Formula & System & Method & Remark & Reaction energy with each species adsorbed separately [eV] \\
\hline
the reaction NH2* → NH* + H* on Ru(10-15) & - & optB88-vdW//rev-vdW-DF2 & not checked against measurements & 0.01 \\
the reaction H2* → 2 H* on Mo(110) precovered with 8.0 H per nm² & 1.12 nm² cell & rev-vdW-DF2 & not checked against measurements; it may split as it lands & -0.99 \\